{"formula": "W2SSe3", "sg": "C2/m, #12", "case": "two-dimensional structure, layer count 1", "xc": "r2SCAN+D3(BJ)", "remark": "doubtful", "VBM depth below vacuum [eV]": 5.28}
{"formula": "InGa2P2As (100)", "sg": "Imm2, #44", "case": "slab thickness = 8.1 Å", "xc": "HSE06@PBE", "VBM depth below vacuum [eV]": 5.52}